Calculated properties

F on O's site in amorphous InGaZnO4, at an O site originally bonded to Ga at 1.83 Å, Zn at 1.93 Å, Zn at 1.96 Å by HSE06 (remark: a learned potential made the glass; not checked against measurements; one site in one model; includes a lasting rearrangement of the glass) -> Fermi level, counted upwards from the conduction band minimum, at which the ion takes two electrons and parts into a neutral O vacancy and a distant ion (charge +1) 0.76 eV